DFT results

ordered MgSi0.75Ge0.25N2 (P1, No. 1) (+2.4% uniaxial strain along [010], other dimensions held) was studied in HSE06 hybrid DFT, where its calculated smallest direct gap equals 5.250 eV.